Computed values

We ran HSE06 on a neutral v_{Nb} center in tetragonal Nb2RuIr9 [P4/mmm, #123] (48-atom cell, from the pure elements) (remark: doubtful: it includes the strain energy of another functional's geometry) and found that its formation energy is 4.52 eV.